ZnSnPAs (I2_12_12_1) by GGA-PBE => volume 24.7 Å³ per atom